Q: What does rVV10 give for SbSeBr (P3m1)?
A: The elastic constant C44 is 12.09 GPa and the νH is 0.282.